Calculated properties

BN [P-6m2] was studied in GFN1-xTB (tight binding), where its frequency of the lowest Γ-point optical mode (negative values denote imaginary frequencies) equals 11.80 1/cm.